Calculated properties

compound; experiment; theory; remark; result
Fm-3m Ir2P(110) on R-3c Ti2O3(01-12); -; r²SCAN+rVV10; -; "ideal work of separation (W_sep) 2.13 J/m2; smallest cross-interface atomic separation 2.15 Å; ΔΦ (film relative to the substrate) 2.23 eV"
junction between La0.5Y0.5ScO3 and LaScO3 (substrate: KTaO3(001)); -; a dielectric-dependent hybrid+SOC; -; "valence band offset of the first layer with respect to the second layer -0.030 eV; calculated energy gap of the first layer 6.321 eV; calculated energy gap of the second layer 6.200 eV"
Ag contact to diamond(110); Ag on C (diamond): Schottky barrier for holes = 1.65 eV (film, (100) face, 298 to 973 K, B-doped about 1e17 cm-3, I-V thermionic emission fit); r²SCAN with HSE06 band edges; this method failed its lab check; "Ec − EF at the interface 3.75 eV; EF − Ev at the interface 1.55 eV"
P6/mmm ScB2(0001) on a R3m MoS2(0001) substrate; -; r²SCAN+rVV10; -; "smallest cross-interface atomic separation 2.58 Å; interface dipole -0.80 eV"